Calculated properties

Formula; Symmetry; System; Functional; Remark; Isotropic ⁹¹Zr HFCC [MHz]
zircon (ZrSiO4); -; N_{O}–P_{Si} complex, charge -1, spin 1/2, about C1 symmetry, nucleus: Zr with 8 O at 2.20 to 2.32 Å, with the most spin; r2SCAN on HSE06 geometries; "hardly checked against measurements for such a metal; this charge is never the stable one; much of the isotropic part may be the PAW potential's error; the isotropic part is numerically unsure by about 3 MHz; the orbital term is left out, and may be large; the isotropic part lacks core polarization; in a test radical the isotropic part was over 25% off the all-electron value"; 157
baddeleyite (zirconium dioxide); -; Mg_{Zr}–V_{O} complex, charge -1, spin 1/2, on the O site with 3 Zr at a mean 2.09 Å, about C1 symmetry, nucleus: Zr with 7 O at 2.06 to 2.27 Å, 3.4 Å from the atom with the most spin; hybrid DFT (HSE06); "hardly checked against measurements for such a metal; much of the isotropic part may be the PAW potential's error; the isotropic part is numerically unsure by about 3 MHz; the orbital term is left out, and may be large; the isotropic part lacks core polarization"; -9.88
ordered Hf0.5Zr0.5O2; Pc, No. 7; C_{O}–Ti_{Hf} complex, polar orthorhombic phase, Hf and Zr in alternate (001) planes, charge +1, spin 1/2, on the O site with 2 Hf and 1 Zr at a mean 2.11 Å, about C1 symmetry, nucleus: Zr with 6 O at 2.03 to 2.28 Å and 1 C at 2.59 Å, 2.59 Å from the atom with the most spin; PBEsol on HSE06 geometries; "hardly checked against measurements for such a metal; this charge is never the stable one; the isotropic part is numerically unsure by about 3 MHz; the isotropic part lacks core polarization"; -66.8